Simulation summary

crystal & space group & functional & remark & energy relative to the composition-weighted average of Mg$_2$VO$_4$ and Zn$_2$VO$_4$ in their Fd$\bar{3}$m forms [meV atom⁻¹] \\
\hline
orthorhombic MgZnVO$_4$ & Imma & PBEsol & doubtful: the cell and its end members may not have kept one structure & -6.805 \\